DFT results

formula; system; theory; remark; XPS chemical shift of Ru 3d5/2 from the substrate component [eV]
bare (110) face of RuAl; "surface Ru atom (bonded to H, 6 Al and 4 Ru; level with the adsorbate-free surface's top heavy atom; one of 2 alike) beside reacted SiH4 (split into SiH2 (on Ru) and 2 × H (on Ru)), coverage 1.00 per nm²"; RPBE ΔSCF on r²SCAN+rVV10 geometries; "its lab check passed, but had no case like this; other products may be lower"; -0.02